Simulation summary

HSE06 ΔSCF gives a Si atom (bonded to 1 P at 2.27 Å and 3 Si at 2.32 to 2.35 Å; bonded to the added P; 2.0 Å into the Si from the Si/SiO2 interface at the channel's upper face) at a Si dangling bond (backed by two Si and one O) with P in place of the Si (charge 0; 0.5 Å into the Si from the Si/SiO2 interface at the channel's upper face) in a stack of HfO2/SiO2 on Si(001) (remark: atoms' shifts narrowly missed their lab check; one small model of the interface; the frozen core made Si's shifts 12% too large in test molecules) a core-level Si 2p binding-energy shift (relative to the same atom without the defect) of 0.33 eV.
r2SCAN ΔSCF on HSE06 geometries predicts that a Si atom (bonded to 3 O at 1.62 to 1.64 Å and 1 Si at 2.43 Å; 1.3 Å from the defect's centre; 2.9 Å into the amorphous SiO2 from the interface) at an O vacancy (charge 0; 3.9 Å into the amorphous SiO2 from the interface) in a stack of model 2 of the SiO₂/Si(001) interface (remark: atoms' shifts narrowly missed their lab check; one small model of the interface; the frozen core made Si's shifts 12% too large in test molecules; includes this model's interface dipole) has a core-level Si 2p binding-energy shift (relative to the mean line inside the Si without the defect) of 3.41 eV.
r2SCAN ΔSCF on HSE06 geometries gives a Si atom (bonded to 4 O at 1.59 to 1.68 Å; 0.2 Å into the amorphous Al2O3 from the interface) in a stack of amorphous Al2O3 on amorphous SiO2 (remark: atoms' shifts narrowly missed their lab check; one small model of the interface; the frozen core made Si's shifts 12% too large in test molecules; includes this model's interface dipole) a core-level Si 2p binding-energy shift (relative to the mean line inside the amorphous SiO2) of -0.82 eV.
r2SCAN ΔSCF on HSE06 geometries gives a Si atom (bonded to 4 C at 1.85 to 1.91 Å; 3.6 Å from the defect's centre; 5.7 Å into the 4H-SiC from the interface at the Si face (0001) of 4H-SiC) at interstitial H (charge -1; 7.1 Å into the 4H-SiC from the interface at the C face (000-1) of 4H-SiC) in a stack of nitrided SiO2 on the polar faces of 4H-SiC (remark: atoms' shifts narrowly missed their lab check; one small model of the interface; the frozen core made Si's shifts 12% too large in test molecules) a core-level Si 2p binding-energy shift (relative to the same atom without the defect) of -0.39 eV.
PBEsol ΔSCF on r2SCAN geometries gives the O–Ge complex (O_C–Ge_Si) in 4H-SiC (4H polytype, charge 0, on the Si site with 4 C at 1.89 to 1.90 Å and the C site with 4 Si at 1.89 Å, atom: Si with 1 O at 1.68 Å and 3 C at 1.84 to 1.91 Å, 1.7 Å from the defect) (remark: such values missed their lab check; the frozen core may make Si's shifts 10 to 20% too large) a core-level Si 2p binding-energy shift (relative to the same site in the perfect crystal) of 0.59 eV and a core-level Si 2p binding-energy shift (relative to the mean over Si's sites in the perfect crystal) of 0.61 eV.
r2SCAN ΔSCF gives Te on Si's site next to a vacancy of Si in diamond cubic Si in Fd-3m (charge -2, atom: Si with 3 Si at 2.35 to 2.37 Å and 1 Te at 2.86 Å, 2.3 Å from the defect) (remark: such values missed their lab check; one k-point can split like atoms by about 0.3 eV; the frozen core may make Si's shifts 10 to 20% too large; less sure, as charge may have moved towards the hole) a core-level Si 2p binding-energy shift (relative to the perfect crystal) of -0.99 eV and a final-state (screening) part of the Si 2p shift (relative to the perfect crystal) of -0.29 eV.
HSE06 ΔSCF predicts that a Si atom (bonded to 3 O at 1.65 to 1.67 Å and 1 Si at 2.63 Å; 1.4 Å from the defect's centre; 1.8 Å into the amorphous SiO2 from the interface) at an O vacancy (charge 0; 2.7 Å into the amorphous SiO2 from the interface) in a stack of SiO₂/Si₃N₄ stack (remark: atoms' shifts narrowly missed their lab check; one small model of the interface; the frozen core made Si's shifts 12% too large in test molecules) has a core-level Si 2p binding-energy shift (relative to the same atom without the defect) of -0.71 eV.
PBEsol ΔSCF on HSE06 geometries predicts that a Si atom (bonded to 2 O at 1.60 to 1.61 Å and 2 N at 1.73 to 1.86 Å; 2.2 Å from the defect's centre; 2.0 Å into the amorphous Si4O5N2 from the interface) at interstitial H (charge +1; at the interface) in a stack of Si₄O₅N₂/Si(001) (remark: atoms' shifts narrowly missed their lab check; one small model of the interface; the frozen core made Si's shifts 12% too large in test molecules) has a core-level Si 2p binding-energy shift (relative to the same atom without the defect) of 0.94 eV, an initial-state part of the Si 2p shift (relative to the same atom without the defect) of 0.92 eV and a final-state (screening) part of the Si 2p shift (relative to the same atom without the defect) of 0.02 eV.
PBEsol ΔSCF on HSE06 geometries predicts that a Si atom (bonded to 4 O at 1.61 to 1.63 Å; 3.2 Å from the defect's centre; 2.4 Å into the amorphous SiO2 from the interface) at interstitial H (charge -1; at the interface) in a stack of SiO₂ on Si₀.₇₅Ge₀.₂₅(110) pseudomorphic to Si (remark: atoms' shifts narrowly missed their lab check; one small model of the interface; the frozen core made Si's shifts 12% too large in test molecules) has a core-level Si 2p binding-energy shift (relative to the same atom without the defect) of -0.42 eV, an initial-state part of the Si 2p shift (relative to the same atom without the defect) of -0.41 eV and a final-state (screening) part of the Si 2p shift (relative to the same atom without the defect) of -0.01 eV.
HSE06 ΔSCF on r2SCAN geometries gives the Si–C complex (Si_Hf–C_O) in monoclinic HfO₂ in P2₁/c (charge +2, on the O site with 3 Hf at 2.04 to 2.14 Å, atom: Si with 4 O at 1.72 to 1.86 Å and 1 C at 1.84 Å, part of the defect) (remark: such values missed their lab check; the frozen core may make Si's shifts 10 to 20% too large) a core-level Si 2p binding-energy shift (relative to Si on Hf's site at charge 0) of -0.32 eV.
PBEsol ΔSCF on r2SCAN geometries gives Pt at an interstitial site (Ptᵢ) in beta-Si₃N₄ (charge -2, atom: Si with 4 N at 1.77 to 1.85 Å and 1 Pt at 2.47 Å, 2.5 Å from the defect) (remark: such values missed their lab check; the frozen core may make Si's shifts 10 to 20% too large) a core-level Si 2p binding-energy shift (relative to the perfect crystal) of -1.24 eV.
PBEsol ΔSCF on HSE06 geometries gives a Si atom (bonded to 4 Si at 2.37 to 2.50 Å; 2.4 Å from the defect's centre; 2.3 Å into the Si from the interface) at a Si vacancy with added 2 H (charge -1; spin moment 1 μB; 4.3 Å into the Si from the interface) in a stack of Si₃N₄/Si(001) (remark: atoms' shifts narrowly missed their lab check; one small model of the interface; the mean of any spin-split line; the frozen core made Si's shifts 12% too large in test molecules) a core-level Si 2p binding-energy shift (relative to the same atom without the defect) of -0.29 eV.